Simulation summary

HSE06 run on 4H-SiC (P63mc, hexagonal), Fe interstitial, 4H polytype, charge -1, spin 1/2, about C1 symmetry, nucleus: Si with 4 C at 1.87 to 1.95 Å and 1 Fe at 2.25 Å, 2.25 Å from the atom with the most spin (remark: the isotropic part lacks core polarization) finished: smallest-magnitude principal value of the ²⁹Si hyperfine tensor = 8.55 MHz, median-magnitude eigenvalue of A(²⁹Si) = 11.4 MHz, ²⁹Si HF tensor principal value A_ii (largest in magnitude) = 12.5 MHz
transition-state theory on optB88-vdW//r2SCAN+rVV10 (no better than guessing on published processes) run on bare TiN(100) substrate compared with an amorphous Si3N4 substrate exposing 4.3 NH2 and 4.3 NH sites per nm², initial uptake of (1-ethyl-1,4-cyclohexadiene)(ethylbenzene)ruthenium after the inhibitor bis(dimethylamino)dimethylsilane (100 Pa; a layer with a one-molecule gap in each cell wherever it stays), gas-phase precursor at a pressure of 10 Pa (remark: r2SCAN+rVV10 missed its lab check on sticking probabilities; first steps on ideal surfaces, not a film's selectivity; one patch of a glass that a learned potential made; the limits are for a further step that takes 1 s or no time; the slab has a lower form; this approach missed its lab check on selectivity; uptake on Si3N4 is rough; uptake on TiN(100) is rough) finished: log₁₀ of uptake rate on TiN(100) over Si3N4 (lower limit, 150 °C) = 11.6, log₁₀ of uptake rate on TiN(100) over Si3N4 (lower limit, 250 °C) = 10.6, log₁₀ of uptake rate on TiN(100) over Si3N4 (lower limit, 350 °C) = 4.4, log10(r_TiN(100)/r_Si3N4) upper bound (150 °C) = 18.2, log10(r_TiN(100)/r_Si3N4) upper bound (250 °C) = 14.4, log10(r_TiN(100)/r_Si3N4) upper bound (350 °C) = 6.5
HSE06 ΔSCF on r2SCAN+rVV10 geometries run on bare amorphous InGaZnO4, surface O atom (bonded to Ga and In, and to Zn of the adsorbate; 1.0 Å below the adsorbate-free surface's top heavy atom; one of 2 alike) beside reacted ZnEt2 (split into C2H5Zn (on O) and C2H5 (on In)), coverage 0.86 per nm² (remark: its lab check passed, but had no case like this; one small patch, and a learned potential made the glass; other products may be lower) finished: oxygen 1s ionisation energy referred to the adsorbate-free surface's vacuum level after calibration against a single measured line = 535.81 eV, O 1s CLS relative to the substrate component = -0.23 eV
r2SCAN run on Ga-doped polar orthorhombic Hf0.5Zr0.5O2 (Pca2₁) with Ga on 12.5% of cation sites and charge-compensating vacancies on 3.12% of O sites, cell relaxed to zero stress, single Hf14Zr14Ga4O62 SQS, lowest-energy polarization inversion path found with no imposed uniformity, 32 f.u. (remark: not checked against measurements) finished: ferroelectric switching barrier = 67.3 meV per formula unit
r2SCAN+rVV10 run on tetragonal (P42/nmc) HfO2 with Ba on 3.12% of the cation sites and Nb on 6.25% of the cation sites, stress-free, one quasi-random Hf29Nb2BaO64 cell (remark: not checked against measurements; the tetragonal cell is distorted, and is tetragonal only on average) finished: arithmetic mean of the Voigt and Reuss bulk moduli = 227 GPa, G_VRH = 73 GPa
r2SCAN run on substitutional Al at the Zr site in an amorphous ZrO2 stack between TiN(001) electrodes with 5.2 extra O/nm², site in the amorphous ZrO2 film with 6 O bonds, 8.4 Å from the electrode's outermost plane at interface 1, 8.6×10¹³ cm⁻² (remark: one site in one model; includes a wider rearrangement of the stack; not checked against measurements) finished: E_form at the electrode's E_F, chemical potentials from fcc Al and hcp Zr = 2.01 eV
PBEsol run on polar orthorhombic (Pca21) ZrO2 with Ce on 12.5% of the cation sites, (001) film at -2% biaxial strain, one quasi-random Zr28Ce4O64 cell (remark: not checked against measurements) finished: lattice parameter a = 5.184 Å, cell length b = 5.000 Å, c-axis lattice parameter = 5.204 Å
r2SCAN run on amorphous Ga2O3, Ga atom (bonded to 4 O; 3.18 Å from the defect) at interstitial H (charge -1; as H on metal; nearest metals Ga at 1.6 Å, Ga at 2.2 Å, Ga at 2.5 Å, Ga at 2.6 Å and Ga at 3.2 Å) (remark: such values missed their lab check; a learned potential made the glass; usually not the lowest form at this charge; includes a lasting rearrangement of the glass; the sign means little, as η is near 1) finished: nuclear quadrupole coupling constant C_Q of ⁷¹Ga = -30.3 MHz, electric field gradient asymmetry parameter = 0.96
rev-vdW-DF2 run on Ru(tmm)(CO)3 adsorbed on Ru(0001) precovered with 7.5 H per nm², 1.59 nm² cell, tmm: trimethylenemethane (remark: this method missed its lab check on clean surfaces; an adsorbed state may be short-lived) finished: E_ad (negative = bound) = -3.10 eV, ΔE_ads relative to the clean surface (positive = weaker adsorption) = 0.30 eV
r2SCAN+rVV10 on rev-vdW-DF2 geometries run on uncoated TiN(100) substrate, ordered monolayer of the thiol C18H38S (R-SH → RS* + ½ H2, R = octadecyl), grafting density 3.2 molecules/nm², 2 per simulation cell (remark: this kind of calculation missed its lab check; such changes were mostly too negative) finished: Φ_coated − Φ_uncoated = 0.83 eV
r2SCAN+rVV10//rev-vdW-DF2 run on CH3F adsorbed on an aluminum-terminated γ-TiAl(110) slab (remark: the same calculation in rev-vdW-DF2 missed its lab check on binding energies; the slab's lower magnetic state isn't used) finished: ΔG_ads (harmonic approximation, 200 °C, 10 Pa) = 0.70 eV, ΔG_ads (harmonic approximation, 300 °C, 10 Pa) = 0.90 eV, ΔG_ads (harmonic approximation, 400 °C, 10 Pa) = 1.09 eV
r2SCAN+rVV10 run on polar orthorhombic (Pca21) Hf0.5Zr0.5O2 with Ga on 12.5% of the cation sites and Nb on 12.5% of the cation sites, stress-free, one quasi-random Hf12Zr12Ga4Nb4O64 cell finished: effective coordination number (ECN) of Nb = 6.1, mean bond distance of Nb to its bonded neighbours = 2.026 Å, effective coordination number (ECN) of O = 3.2, mean bond distance of O to its bonded neighbours = 2.094 Å